Simulation summary

| crystal | case | functional | substitution energy [eV] |
|---|---|---|---|
| C15 SrPt<sub>2</sub> | La on the Sr site, 1 of 8 replaced | PET-OMat-S (machine-learned potential) | -0.67 |